DFT results

formula & symmetry & system & method & remark & result \\
\hline
Cl1 F1 O1 Pb2 & Cmme & +1.6% biaxial strain parallel to (001) & GGA-PBE & - & strain energy 2.035 meV atom⁻¹; mean biaxial stress (tension positive) 1.000 GPa \\
CdZnBr4 & - & sheet, on the lattice of CdZnCl4 & GGA-PBEsol & - & mean nearest-neighbor separation 2.611 Å; thickness between the outermost atoms 3.263 Å; mean bond length between the Br site and its 3 nearest neighbours 2.650 Å \\
La1 Lu1 O6 Ti2 & I$\bar{4}$2m & in the unit cell of LaLuAl$_{2}$O$_{6}$ & r²SCAN & - & DOS within ~0.2 eV of E$_{F}$ 0.490 states/eV per atom \\
BaPbZrNbO6 & Pmmm & - & GGA-PBEsol & - & ρ 7.446 g/cm³; mean nearest-neighbor separation 2.201 Å; a-axis lattice constant 4.113 Å; lattice parameter b 5.780 Å; c 5.859 Å; mean bond length between the Nb site and its 6 nearest neighbours 2.027 Å \\
ordered AlSb$_{0.5}$As$_{0.5}$ & F$\bar{4}$3m & - & PET-OMAD-S+D3(BJ) (machine-learned potential) & - & atomic volume 25 Å^3/atom \\
CuCoAl2 & Fm-3m & - & PET-OMat-S (machine-learned potential) & - & polycrystalline P-wave velocity 6.188 km/s; isotropic aggregate V$_{S}$ 3.212 km/s; Debye characteristic temperature from elastic data 462.5 K \\
Pb3 Sb1 & Pm & - & GGA-PBEsol & doubtful & DOS within ~0.2 eV of E$_{F}$ 0.480 states/eV per atom \\
wurtzite SiGe & P63mc & -1.2% uniaxial strain along [0001] & MACE-MPA-0 (machine-learned potential) & - & atomic volume 22 Å^3/atom \\
beta-germanium nitride & P6$_{3}$/m & -1.2% biaxial strain parallel to (0001) & GGA-PBEsol & - & ε$_{⊥}$ (normal to the (0001) plane) 0.626 % \\
FePtPd3Ni3 & P-4m2 & +2.25% shear strain between [001] and [100] & LDA (VWN) & - & calculated E$_{g}$ 0.0 eV \\
Al1 Ga2 O6 Sc1 & Cm & - & GGA-PBEsol & - & mean bond length between the Sc site and its 6 nearest neighbours 2.084 Å \\
ordered Hf$_{0.5}$Zr$_{0.5}$PI$_{0.5}$Cl$_{0.5}$ & - & 2D slab & optB88-vdW & - & CBM depth below vacuum 4.6 eV \\
Hf3TiC4 & P4/mmm & - & LDA & - & DOS within ~0.2 eV of E$_{F}$ 0.147 states/eV per atom \\
Mo1 N2 Nb1 & P6$_{3}$/mmc & - & GGA-PBEsol & doubtful: it includes the strain energy of another functional's geometry & formation enthalpy -0.9 eV atom⁻¹ \\
Al2 B3 N5 & R3m & - & GGA-PBEsol & - & atomic volume 8 Å^3/atom \\
B1 niobium carbide & - & - & SCAN & - & DOS within ~0.2 eV of E$_{F}$ 0.350 states/eV per atom; mean Fermi velocity ⟨v$_{F}$⟩ 8.515 10⁵ m/s \\